First-principles data

Formula; Symmetry; System; Theory; Remark; Result
AlNbO4; P2/c; (111) surface, ending in O over O and O; r2SCAN; -; surface energy 1.1 J m⁻²
(010)-oriented C6H5Br3Se surface; C2/c, no. 15; terminated by a half-occupied layer of Br, with 2 Se beneath; r2SCAN+rVV10; -; shift of the outer Br atoms toward the vacuum, relative to the slab midplane -0.15 Å
c-BN; -; magnesium incorporated on the boron sublattice adjacent to a missing boron atom (Mg_{B}–v_{B}); HSE06; "Mg_B–v_B(+1) can rearrange into a lower defect; the host may rearrange around Mg_B–v_B(+1); Mg_B–v_B(0) can rearrange into a lower defect; Mg_B–v_B can rearrange into a lower defect"; "(+/0) charge transition level above the VBM 0.16 eV; (+/0) charge transition level below the CBM 5.64 eV"
BaSr2O3; Immm, no. 71; missing barium atom (v_{Ba}); r2SCAN with HSE06 band edges; -; "(−/2−) charge transition level above the VBM 0.95 eV; (−/2−) charge transition level below the CBM 2.97 eV"
Ca2Mg2GeSi; P4mm; Ni on Mg's site; r2SCAN with HSE06 band edges; -; "(0/−) charge transition level above the VBM 0.07 eV; (0/−) charge transition level below the CBM 0.43 eV; (−/2−) charge transition level above the VBM 0.36 eV; (−/2−) charge transition level below the CBM 0.14 eV"
MnP4; Cc; (010) surface, ending in 2 P over P, from the bulk band edges; HSE06; -; ionisation energy 5.7 eV
(103)-oriented Hf2Cd surface; I4/mmm, no. 139; Hf2Cd-terminated, with Hf2Cd beneath; r2SCAN; -; surface energy 1.7 J m⁻²
ordered ZnSnAs0.5P1.5; C2, no. 5; missing phosphorus atom (v_{P}), on the 4c site with fractional coordinates (0.25, 0.26, 0.77); DD-RSH-CAM; further charges may be stable; "(+/0) charge transition level above the VBM 0.64 eV; (+/0) charge transition level below the CBM 0.82 eV; (0/−) charge transition level above the VBM 0.96 eV; (0/−) charge transition level below the CBM 0.50 eV"